| crystal | symmetry | case | method | distance from the Pb atom to its nearest neighbour, N (charge +3) [Å] | displacement of the Pb atom from the lattice site (charge +3) [Å] | distance from the Pb atom to its nearest neighbour, N (charge -1) [Å] | displacement of the Pb atom from the lattice site (charge -1) [Å] | distance from the Pb atom to its nearest neighbour, N (charge -3) [Å] | displacement of the Pb atom from the lattice site (charge -3) [Å] |
|---|---|---|---|---|---|---|---|---|---|
| Ta$_{3}$N$_{5}$ | Cmcm | Pb at the Ta position, on the 8f site with 6 N neighbours at a mean 2.09 Å | HSE06 | 2.11 | 1.79 | 2.07 | 0.13 | 2.18 | 0.26 |